Crystal & Space group & System & Functional & Remark & Result \\
\hline
PtCo2Pd & P4mm & - & PET-OMat-S (machine-learned potential) & - & lowest optical phonon at the zone centre (negative if imaginary) 97.81 cm⁻¹ \\
RbCuO2 & Cmcm & on the lattice of CsCuO2 & DD-r2SCANH & - & calculated smallest direct gap 4.940 eV \\
ordered Ba0.875Ca0.125O & P-6m2, No. 187 & - & r²SCAN & - & mean electron mass 0.61 m_e \\
KAl2BiO6 & R3, No. 146 & at 8 GPa & r2SCAN+D3(BJ) & - & lowest optical phonon at the zone centre (negative if imaginary) 181.8 cm⁻¹ \\
VW & Cmmm & - & mBEEF & - & volume 14.3 Å³/atom \\
orthorhombic WB & - & -2.4% uniaxial strain along [010] & r2SCAN-L & - & density of states within about 0.2 eV of the Fermi level 0.386 states/eV per atom; mean Fermi velocity 6.696 10⁵ m/s; energy relative to the unstrained cell 8.063 meV/atom; uniaxial stress, positive in tension -10.36 GPa \\
Ta2CoIr3 & R-3m, No. 166 & - & PBEsol & - & density 18.68 g/cm³; mean distance to the nearest neighbour 2.582 Å; lattice constant a 5.114 Å; lattice constant c 11.74 Å; mean distance from the Ta site to its 16 nearest neighbours 2.970 Å \\
Mo3W & Pm-3n & - & r2SCAN+SOC & - & density of states within about 0.4 eV of the Fermi level 0.536 states/eV per atom \\
Al2C & P-3m1 & - & PET-MAD-S 1.6 (machine-learned potential) & - & volume 12.1 Å³/atom \\
LiGaS2 & I-42d, No. 122 & - & PET-OMat-S+D3(BJ) (machine-learned potential) & without LO-TO splitting & top optical phonon 406 cm-1 \\
Ga4GeAs2Se & I-42m, No. 121 & on the lattice of Ga4GeSb2Se & r²SCAN & - & lowest optical phonon at the zone centre (negative if imaginary) 78.46 cm⁻¹ \\
Cd2Hg2ZnS5 & R3m & +1.5% biaxial strain in the (0001) plane, other dimensions held & DD-RSH-CAM & - & calculated band gap 1.40 eV \\
Rb2K3AgO2Te & Pmm2, No. 25 & - & LDA & doubtful: it includes the strain energy of another functional's geometry & energy of formation -1.11 eV/atom \\
ZrPdNiGa & F-43m, No. 216 & on the lattice of ZrPdNiSn & mBEEF & - & net moment 0.00 μB/atom \\
ordered Ga0.8Al0.2As0.2Sb0.8 & R3m, No. 160 & - & PBEsol & without LO-TO splitting & top optical phonon 323 cm-1 \\
TiSn2S3Se3 & R3, No. 146 & - & LDA & doubtful: it includes the strain energy of another functional's geometry & energy of formation -0.64 eV/atom \\